Computed values

r2SCAN meta-GGA gives AgGa5Te8 [P-42m, no. 111] an electronic permittivity by r2SCAN of 10.03.
r2SCAN meta-GGA gives the (110) surface of W2Mo3Si3 [Ibam] a work function of 4.82 eV.
r2SCAN+rVV10 gives the (11-20) surface plane of actinium mononitride (AcN) [P6_3mc, no. 186] an ionization potential of 1.86 eV.
r2SCAN+rVV10 predicts that CdZnSe2 [P-4m2, no. 115] has a shear modulus of 20 GPa and a Young's modulus of 55 GPa.
r2SCAN+rVV10 gives the (310) surface of BiSc3Te2 [Cmcm] a surface energy of 0.88 J/m².
r2SCAN meta-GGA predicts that Ta6Mo5Fe [Immm, no. 71] (remark: the magnetic order is undecided) has a net moment of 0.00 μB per atom.
r2SCAN meta-GGA gives ScTa3C4 [Cmmm, no. 65] an energy of formation of -0.80 eV per atom.
r2SCAN meta-GGA gives the (11-20) surface of La(HCO2)3 [R3m] a surface energy of 0.26 J/m².
r2SCAN meta-GGA predicts that CoSn3 [I41/acd] has a shear modulus of 47 GPa and a Young's modulus of 109 GPa. Experiment gives CoSn3 (phase not stated) a Young's modulus of 98.5 GPa.
r2SCAN+rVV10 gives SnGe2Si [I-42d, no. 122] a net moment of 0.00 μB per atom.
r2SCAN meta-GGA predicts that Ni6Zn5Al [C2/m] has an energy of formation of -0.32 eV per atom.
r2SCAN meta-GGA predicts that In4AsP3 [P-43m, no. 215] has a shear modulus of 33 GPa and a Young's modulus of 84 GPa.
DFT-LDA predicts that a neutral In vacancy (VIn) in ScRh4In3 [I4/mmm, no. 139] (In-rich) has a defect formation energy of 2.06 eV.
HSE06 hybrid DFT gives Cs2TcI4Cl2 [I4/mmm, no. 139] a theoretical least direct gap of 1.95 eV and a theoretical band gap with spin-orbit coupling of 1.78 eV.
r2SCAN meta-GGA gives C in an interstitial position (C_i) in TaPd6Ag [P4/mmm, no. 123] a binding energy of one added C atom of -1.27 eV, a volume that one added C atom takes up of 7.6 Å³ and a change of the cell's net moment with one C atom added of 0.00 μB.
r2SCAN meta-GGA predicts that Cs6InAs3 [P2_1/m, no. 11] has an energy of the cheapest swap of two unlike atoms of 1.68 eV.